DFT results

| formula | space group | system | functional | RPBE adsorption energy of OH [eV] | E$_{ads}$(Cl) − E$_{ads}$(OH) (RPBE) [eV] |
|---|---|---|---|---|---|
| CNTi$_{2}$(10$\bar{1}$4) slab | R$\bar{3}$m, No. 166 | slab: large | RPBE | -0.09 | -0.63 |